a-InGaZnO₄ (low density, 5.24 g/cc), O atom (bonded to 2 In and 1 Ga; 2.86 Å from the defect) at interstitial H (charge -1; as H on metal; nearest metals Ga at 1.6 Å, In at 2.0 Å, Ga at 2.9 Å, Ga at 3.1 Å and Ga at 3.1 Å) by r²SCAN (remark: not checked against measurements; a learned potential made the glass; usually not the lowest form at this charge; without the cell's charged background, about 0.2 eV higher per unit of positive charge; with the core hole its sign may differ) => initial-state chemical shift of the O 1s binding energy from its mean in the defect-free film -0.19 eV, initial-state O 1s core-level binding energy shift relative to the same atom in the defect-free structure -0.22 eV